With r2SCAN+rVV10, we obtain for a (111) slab of cubic Ni6BSn2 (space group Fm-3m) (17.4 Å slab) an average DOS within approximately ±0.2 eV of the Fermi level of 0.641 states/eV per atom. With PBEsol, we obtain for a (001)-oriented film of intermetallic IrPt (thickness ≈ 8 Å) an average DOS within approximately ±0.2 eV of the Fermi level of 1.260 states/eV per atom. Calculations on a (100) slab of orthorhombic intermetallic Ca6Mg5Al (space group Immm) (8.2 Å slab) with PBEsol+D3(BJ) yield an average DOS within approximately ±0.2 eV of the Fermi level of 0.868 states/eV per atom. With PBEsol, we obtain for a (110) slab of tetragonal intermetallic Ti3WRu2 (space group P4/mmm) (6.5 Å slab) an average DOS within approximately ±0.2 eV of the Fermi level of 1.244 states/eV per atom. Calculations on the (001) surface of CaMg4Ag2 (space group P42/mnm) (4.5 Å film) with PBEsol (remark: doubtful) yield an average DOS within approximately ±0.2 eV of the Fermi level of 0.497 states/eV per atom. Calculations on a (11-20) slab of rhombohedral titanium tungsten molybdenum carbide Ti2WMoC4 (space group R3m) (7.6 Å slab) with LDA yield an average DOS within approximately ±0.2 eV of the Fermi level of 0.432 states/eV per atom. Calculations on a (11-20)-oriented film of intermetallic Ni2Ga2Al (approximately 8 Å thick, indexed in the unit cell of the ordered structure) with MS-B86bl yield an average DOS within approximately ±0.2 eV of the Fermi level of 0.419 states/eV per atom. Calculations on a (10-10) slab of hexagonal intermetallic Au5Al (space group P-62m) (17.2 Å slab) with r2SCAN yield an average DOS within approximately ±0.2 eV of the Fermi level of 0.328 states/eV per atom. With vdW-DF-cx, we obtain for a (110) slab of cubic intermetallic HfIrCoAl (space group F-43m) (4.3 Å slab) an average DOS within approximately ±0.2 eV of the Fermi level of 0.555 states/eV per atom and a largest atomic spin magnetic moment of 0.000 Bohr magnetons. Calculations on a (101) slab of tetragonal iron cobalt boride Fe2CoB2 (space group P4/mbm) (6.3 Å slab) with BEEF-vdW yield an average DOS within approximately ±0.2 eV of the Fermi level of 0.871 states/eV per atom, a spin polarisation near the Fermi level of -35.46 % and a largest atomic spin magnetic moment of 2.311 Bohr magnetons. Calculations on a (11-20) slab of trigonal strontium lanthanum platinum phosphide SrLaPt2P2 (space group P-3m1) (8.3 Å slab) with MS-B86bl yield an average DOS within approximately ±0.2 eV of the Fermi level of 0.593 states/eV per atom. Calculations on a (0001) slab of rhombohedral intermetallic V2WMo2 (space group R-3m) (8.9 Å slab) with MS-B86bl yield an average DOS within approximately ±0.2 eV of the Fermi level of 0.916 states/eV per atom.